According to MACE-MPA-0 (machine-learned potential), the Ti4CrAlC2 (11-20) surface (P-6m2, hexagonal) (4.5 Å film) has a surface formation energy of 2.24 J/m^2.

According to PET-OMAD-S (machine-learned potential), the MoPd5 (10-10) surface (P-62m, hexagonal) (8.3 Å film) has a surface formation energy of 1.92 J/m^2.

At the LDA level, the (010) surface of Y2PtGa2 (C2/m) (8.5 Å film) (remark: doubtful: it includes the strain energy of another functional's geometry) shows a surface formation energy of 1.68 J/m^2.

At the PBEsol level, the (100) surface of In3GaP4 (I-42m) (11.5 Å film) shows a surface formation energy of 1.00 J/m^2.